DFT results

According to HSE06 ΔSCF on r2SCAN geometries, substitutional Ge on the Zr site in monoclinic zirconia (charge 0, atom: O with 1 Ge at 1.86 Å and 2 Zr at 2.08 to 2.19 Å, 1.9 Å from the defect) (remark: such values missed their lab check) has an O 1s XPS chemical shift vs. the equivalent site in the defect-free crystal of 0.27 eV and an O 1s core-level binding energy shift relative to the average over O sites in the perfect crystal of 0.02 eV. According to optB88-vdW//rev-vdW-DF2, the reaction of adsorbed Si₃H₈ with adsorbed I to form adsorbed SiH₃SiH₂SiH₂ and HI on the Si-terminated (210) surface of TiSi (lattice constants b < c < a) (remark: the same calculation in rev-vdW-DF2 missed its lab check; an adsorbate has partly split) has an E_act vs. separately adsorbed reactants of 1.24 eV. At the LAK on r2SCAN geometries level, an O atom (bonded to 3 In at 2.08 to 2.13 Å) in amorphous InZnO_x (In/Zn = 5/1) (non-defective cell, melt-quench realization 2) (remark: such values missed their lab check; a learned potential made the glass) shows a ¹⁷O quadrupolar coupling constant C_Q of 3.93 MHz. At the HSE06 on r2SCAN+rVV10 geometries level, ZB Zn₀.₆₇Mg₀.₃₃O:Na (Na on 4.17% of cation sites, compensating V_O on 2.08% of O sites) (σ = 0, single SQS configuration, Zn₃₀Mg₁₆Na₂O₄₇) (remark: not checked against measurements) shows a ΔE vs. wurtzite (B4) of 39.7 meV per formula unit. At the r2SCAN ΔSCF on r2SCAN+rVV10 geometries level, an O atom (in C5H10O2; bonded to H and C) of reacted tBuCOOH (turned into C6H13O2 (with CH3 from the slab, on Si)) on a-SiO₂ (4.1 Si-CH₃/nm²) (adsorbate coverage of 0.69 per nm²) (remark: its lab check passed, but had no case like this; one small patch, and a learned potential made the glass; other products may be lower) shows an O 1s binding energy (referenced to the vacuum level of the adsorbate-free surface, calibrated to one measured line) of 537.83 eV, an oxygen 1s core-electron binding energy shift (ΔCEBE) from the same level in the substrate of 0.50 eV, an initial-state contribution to the O 1s core-level shift relative to the substrate peak of 0.12 eV and a final-state (screening) contribution to the O 1s binding energy shift from the substrate line of 0.38 eV. At the rev-vdW-DF2//r2SCAN+rVV10 level, the reaction C4H10O3P* + H2O → BuPO3H2 + OH* at a full inhibitor layer of butylphosphonic acid (bound by BuPO3H2 → PC4H10O3* + ½ H2; 5.9 per nm²) on Mo(110) (clean surface) (simulation cell cross-section 1.54 nm²) (remark: r2SCAN+rVV10 missed its lab check on layers' densities and losses; a higher saddle may lie on the way) shows a transition-state energy relative to the separated reactants of 0.67 eV. At the scalar-relativistic r2SCAN level, the Co + Te system (two neutral atoms in free space) (lowest state identified, negative values mean the tellurium end is negative) shows a net electric dipole at a pair distance of 1.3 Å of 0.03 D, a net electric dipole at a pair distance of 1.4 Å of -0.97 D, a net electric dipole at a pair distance of 1.5 Å of -1.45 D, a net electric dipole at a pair distance of 1.6 Å of -1.80 D, a net electric dipole at a pair distance of 1.8 Å of -2.38 D and a net electric dipole at a pair distance of 2 Å of -2.97 D. According to B2GP-PLYP-D3(BJ)//ωB97X-D3(BJ), the gas-phase dissociation Ti(NEtMe)2 → Ti(NEtMe) + NEtMe (remark: not checked against measurements; a ground state's spin is unsure) has a D_0 of 3.65 eV. According to rev-vdW-DF2//r2SCAN+rVV10, the reaction [C5H4N]* + HfCp2Me2 → Me* + [C5H4N]Hf(C5H5)2Me* (HfCp2Me2 = bis(cyclopentadienyl)dimethylhafnium) at a full inhibitor layer of pyridine (bound by pyridine → C5H4N* + ½ H2; 4.7 per nm²), less one molecule per cell, on W(110) (clean surface) (simulation cell cross-section 1.48 nm²) (remark: not checked against measurements; from a constrained structure, not a true saddle) has a transition-state energy relative to the separated reactants of 1.07 eV and an activation barrier from the adsorbed state of 2.11 eV. At the ωB97M-V/SMD//B3LYP-D4 with no outer waters level, the aqueous conversion of [WO(HO2)(O2)2(H2O)]⁻ (distorted pentagonal bipyramidal, singlet, ligand bound by 5 O, protonated at O) to [WO(H2O2)(O2)2(OH)]⁻ (pentagonal bipyramidal, singlet, ligand bound by 4 O and 1 OH, protonated at O and coordinated O) (balanced by liquid water; ligand, in any protonation state: peroxide) (remark: not checked against measurements; a structure keeps a stray imaginary mode) shows a standard-state Gibbs free energy change (25 °C) of 2.4 kJ mol⁻¹. According to optB86b-vdW on r2SCAN geometries, Si migration by the interstitial mechanism in Zr (P63/mmc) (remark: the same calculation in r2SCAN missed its lab check) has a height of the highest saddle point above the substitutional configuration of the diffusing atom of 1.88 eV. At the ωB97M-V/SMD//B3LYP-D4 level, TS2 for Si–N bond cleavage in Si(NHSiH₃)₂(NH₂)–NHSiH₃ (silicon nitride cluster model) by HF₂⁻ in water (3 further explicit waters, etchant at 1 mol/L, associative path; at this point: 2 H transfers) shows a Wiberg bond order (WBO) of the silicon–nitrogen bond to the leaving group of 0.55, a net atomic charge of the silicon centre from intrinsic atomic orbitals of 1.76 e and an IAO charge on the leaving N of -0.99 e.